GGA-PBEsol predicts that SnGe5N8 [Pm] has a VRH shear modulus G of 64.89 GPa, a VRH Young's modulus of 169.2 GPa, a highest Γ-point phonon frequency of the simulation cell of 914.9 cm⁻¹, a Poisson's ratio (Voigt–Reuss–Hill average) of 0.304, a Vickers hardness H_V from an empirical formula of 9.798 GPa and a longitudinal wave velocity of the polycrystalline aggregate of 6.527 km/s.

r²SCAN predicts that OsSbS [P21/c] has a ρ_calc of 10.21 g cm⁻³, an average nearest-neighbor distance of 2.424 angstrom, a unit-cell parameter a of 6.243 angstrom, a b lattice parameter of 6.164 angstrom, a c of 6.252 angstrom and an interaxial angle β in the conventional cell of 111.5 degrees. As measured, it has a density of 10.35 g/cm³ (arsenopyrite type, 298 K, X-ray density).